At the r2SCAN level, a single H substituting for one O in amorphous In–Nb oxide of composition In:Nb = 5:1 (charge state -1, H bonded to In (1.79 Å) and Nb (2.11 Å), closest O 2.47 Å away from H) (remark: a learned potential made the glass; this method's wavenumbers just missed their lab check) shows a highest harmonic wavenumber of H of 1611 1/cm and a Bader charge of H of -0.46 e.